vanadium nitride (P-6m2), Fe diffusing by the vacancy mechanism, at a V lattice site with a paired V vacancy, rich limits bounded by the pure elements or by spontaneously forming vacancies, no competing compounds included by PBEsol on r2SCAN geometries (remark: the same calculation in r2SCAN missed its lab check; diffusion in real samples may be far faster) => activation energy of diffusion with equilibrium vacancies (V-rich) 7.19 eV, activation energy of diffusion with equilibrium vacancies (N-rich) 4.44 eV
dinickel silicide (Pnma), Ni vacancy (v_Ni) diffusion, self-diffusion, lattice parameters b < a < c, rich limits from the elemental reference phases or the onset of spontaneous vacancy formation, neglecting other compounds by r2SCAN (remark: this method missed its lab check; diffusion in real samples may be far faster) => activation energy of diffusion with equilibrium vacancies (Ni-rich) 2.28 eV, activation energy of diffusion with equilibrium vacancies (Si-rich) 1.49 eV
osmium (P6_3/mmc), Ga diffusing by the vacancy mechanism, substitutional on the Os site, paired with V_Os by RPBE on r2SCAN geometries (remark: the same calculation in r2SCAN missed its lab check on differences between solutes) => activation energy of diffusion with equilibrium vacancies 5.45 eV, activation energy of diffusion at a fixed vacancy concentration 2.37 eV
hafnium (P6_3/mmc), Be diffusing by the vacancy mechanism, substitutional on the Hf site, paired with V_Hf by PBEsol on r2SCAN geometries (remark: the same calculation in r2SCAN missed its lab check on differences between solutes) => activation energy of diffusion with equilibrium vacancies 3.25 eV, activation energy of diffusion at a fixed vacancy concentration 0.89 eV
titanium silicon carbide (P6_3/mmc), Li diffusing by the vacancy mechanism, substitutional on the Si site, paired with V_Si by RPBE on r2SCAN geometries (remark: the same calculation in r2SCAN missed its lab check; diffusion in real samples may be far faster) => activation energy of diffusion with equilibrium vacancies (against bulk Si) 2.82 eV
rhodium silicide (Pnma), Co diffusing by the vacancy mechanism, substitutional on the Si site, paired with a Si vacancy, b < a < c setting, chemical potentials limited by the elemental phases or spontaneous vacancy formation, competing compounds neglected by PBEsol on r2SCAN geometries (remark: the same calculation in r2SCAN missed its lab check; diffusion in real samples may be far faster) => activation energy of diffusion with equilibrium vacancies (Rh-rich) 1.91 eV, activation energy of diffusion with equilibrium vacancies (Si-rich) 3.68 eV
ruthenium aluminide (Pm-3m), Bi diffusing by the vacancy mechanism, at an Al lattice site with a paired Al vacancy, rich limits bounded by the pure elements or by spontaneously forming vacancies, no competing compounds included by optB86b-vdW on r2SCAN geometries (remark: the same calculation in r2SCAN missed its lab check; a structure wasn't relaxed in its final electronic state; an upper bound; the vacancy wasn't relaxed in its final electronic state; diffusion in real samples may be far faster) => activation energy of diffusion with equilibrium vacancies (Ru-rich) 5.11 eV, activation energy of diffusion with equilibrium vacancies (Al-rich) 6.37 eV
W (Pm-3n), Mn migration by the vacancy mechanism, on W's site, paired with a vacancy of W by PBEsol on r2SCAN geometries (remark: the same calculation in r2SCAN missed its lab check on differences between solutes) => activation energy of diffusion with equilibrium vacancies 6.51 eV, activation energy of diffusion at a fixed vacancy concentration 2.76 eV
RuTi (Pm-3m), Si diffusing by the vacancy mechanism, at a Ru lattice site with a paired Ru vacancy, rich limits bounded by the pure elements or by spontaneously forming vacancies, no competing compounds included by optB86b-vdW on r2SCAN geometries (remark: the same calculation in r2SCAN missed its lab check; a structure wasn't relaxed in its final electronic state; an upper bound; diffusion in real samples may be far faster) => activation energy of diffusion with equilibrium vacancies (Ru-rich) 6.39 eV, activation energy of diffusion with equilibrium vacancies (Ti-rich) 4.86 eV
iridium monosilicide (Pnma), Cu diffusing by the vacancy mechanism, substitutional on the Si site, paired with a Si vacancy, b < a < c setting, chemical potentials limited by the elemental phases or spontaneous vacancy formation, competing compounds neglected by RPBE on r2SCAN geometries (remark: the same calculation in r2SCAN missed its lab check; diffusion in real samples may be far faster) => activation energy of diffusion with equilibrium vacancies (Ir-rich) 2.30 eV, activation energy of diffusion with equilibrium vacancies (Si-rich) 3.63 eV
nickel monoaluminide (Pm-3m), Ca diffusing by the vacancy mechanism, Ca_Ni + V_Ni start, lowest-energy pair with Ca on the Al site, rich limits from the elemental phases or spontaneous vacancy formation, competing phases ignored by optB86b-vdW on r2SCAN geometries (remark: the same calculation in r2SCAN missed its lab check; may not be converged with the cell's size; an upper bound; diffusion in real samples may be far faster) => activation energy of diffusion with equilibrium vacancies (Ni-rich) 3.42 eV, activation energy of diffusion with equilibrium vacancies (Al-rich) 2.36 eV
ruthenium monosilicide (Pm-3m), Re diffusing by the vacancy mechanism, at a Ru lattice site with a paired Ru vacancy, rich limits bounded by the pure elements or by spontaneously forming vacancies, no competing compounds included by optB86b-vdW on r2SCAN geometries (remark: the same calculation in r2SCAN missed its lab check; diffusion in real samples may be far faster) => activation energy of diffusion with equilibrium vacancies (Ru-rich) 5.59 eV, activation energy of diffusion with equilibrium vacancies (Si-rich) 4.99 eV
niobium carbide (Fm-3m), Be diffusing by the vacancy mechanism, at a C lattice site with a paired C vacancy, rich limits bounded by the pure elements or by spontaneously forming vacancies, no competing compounds included by r2SCAN (remark: this method missed its lab check; sensitive to the numerical settings; diffusion in real samples may be far faster) => activation energy of diffusion with equilibrium vacancies (Nb-rich) 2.44 eV, activation energy of diffusion with equilibrium vacancies (C-rich) 2.50 eV
AlSc (Pm-3m), Ir diffusing by the vacancy mechanism, at an Al lattice site with a paired Al vacancy, rich limits bounded by the pure elements or by spontaneously forming vacancies, no competing compounds included by RPBE on r2SCAN geometries (remark: the same calculation in r2SCAN missed its lab check; the whole cell distorts, so it may depend on the cell's size; an upper bound; diffusion in real samples may be far faster) => activation energy of diffusion with equilibrium vacancies (Sc-rich) 2.62 eV, activation energy of diffusion with equilibrium vacancies (Al-rich) 3.49 eV
zirconium disilicide (Cmcm), Mn diffusing by the vacancy mechanism, Zr-site substitution with a V_Zr partner, c < a < b setting, rich conditions bounded by elemental references or zero vacancy formation energy, other phases neglected by r2SCAN (remark: this method missed its lab check; diffusion in real samples may be far faster) => activation energy of diffusion with equilibrium vacancies (Zr-rich) 7.10 eV, activation energy of diffusion with equilibrium vacancies (Si-rich) 5.51 eV
titanium diboride (P6/mmm), Os diffusing by the vacancy mechanism, at a Ti lattice site with a paired Ti vacancy, rich limits bounded by the pure elements or by spontaneously forming vacancies, no competing compounds included by optB86b-vdW on r2SCAN geometries (remark: the same calculation in r2SCAN missed its lab check; may not be converged with the cell's size; diffusion in real samples may be far faster) => activation energy of diffusion with equilibrium vacancies (Ti-rich) 10.20 eV, activation energy of diffusion with equilibrium vacancies (B-rich) 6.91 eV
copper dialuminide (I4/mcm), Re diffusing by the vacancy mechanism, at an Al lattice site with a paired Al vacancy, rich limits bounded by the pure elements or by spontaneously forming vacancies, no competing compounds included by r2SCAN (remark: this method missed its lab check; diffusion in real samples may be far faster) => activation energy of diffusion with equilibrium vacancies (Cu-rich) 2.27 eV, activation energy of diffusion with equilibrium vacancies (Al-rich) 2.51 eV
zirconium (P6_3/mmc), Y diffusing by the vacancy mechanism, substitutional on the Zr site, paired with V_Zr by optB86b-vdW on r2SCAN geometries (remark: the same calculation in r2SCAN missed its lab check on differences between solutes) => activation energy of diffusion with equilibrium vacancies 2.63 eV, activation energy of diffusion at a fixed vacancy concentration 0.46 eV
NbAl3 (I4/mmm), Ca migration by the vacancy mechanism, on Al's site, paired with a vacancy of Al, rich limits set by the pure elements or spontaneous vacancies, ignoring other compounds by RPBE on r2SCAN geometries (remark: the same calculation in r2SCAN missed its lab check; diffusion in real samples may be far faster) => activation energy of diffusion with equilibrium vacancies (Nb-rich) 2.78 eV, activation energy of diffusion with equilibrium vacancies (Al-rich) 3.34 eV
niobium disilicide (P6_222), Na diffusing by the vacancy mechanism, at a Si lattice site with a paired Si vacancy, rich limits bounded by the pure elements or by spontaneously forming vacancies, no competing compounds included by PBEsol on r2SCAN geometries (remark: the same calculation in r2SCAN missed its lab check; diffusion in real samples may be far faster) => activation energy of diffusion with equilibrium vacancies (Nb-rich) 2.55 eV, activation energy of diffusion with equilibrium vacancies (Si-rich) 3.54 eV
Ru2Al3 (I4/mmm), Si migration by the vacancy mechanism, on Al's site, paired with a vacancy of Al, rich limits set by the pure elements or spontaneous vacancies, ignoring other compounds by PBEsol on r2SCAN geometries (remark: the same calculation in r2SCAN missed its lab check; diffusion in real samples may be far faster) => activation energy of diffusion with equilibrium vacancies (Ru-rich) 3.17 eV, activation energy of diffusion with equilibrium vacancies (Al-rich) 4.29 eV
TiSi (Pnma), Sn migration by the vacancy mechanism, on Si's site, paired with a vacancy of Si, axes b < c < a, rich limits set by the pure elements or spontaneous vacancies, ignoring other compounds by r2SCAN (remark: this method missed its lab check; diffusion in real samples may be far faster) => activation energy of diffusion with equilibrium vacancies (Ti-rich) 4.25 eV, activation energy of diffusion with equilibrium vacancies (Si-rich) 5.86 eV
zirconium nitride (Fm-3m), Ca diffusing by the vacancy mechanism, at a Zr lattice site with a paired Zr vacancy, rich limits bounded by the pure elements or by spontaneously forming vacancies, no competing compounds included by optB86b-vdW on r2SCAN geometries (remark: the same calculation in r2SCAN missed its lab check; diffusion in real samples may be far faster) => activation energy of diffusion with equilibrium vacancies (Zr-rich) 7.31 eV, activation energy of diffusion with equilibrium vacancies (N-rich) 4.49 eV
dimolybdenum carbide (Pbcn), Cr diffusing by the vacancy mechanism, on the Mo site, paired with a V_Mo, axes a < c < b, rich limits from the pure elements or spontaneous vacancy formation, competing phases ignored by optB86b-vdW on r2SCAN geometries (remark: the same calculation in r2SCAN missed its lab check; diffusion in real samples may be far faster) => activation energy of diffusion with equilibrium vacancies (Mo-rich) 5.28 eV, activation energy of diffusion with equilibrium vacancies (C-rich) 5.00 eV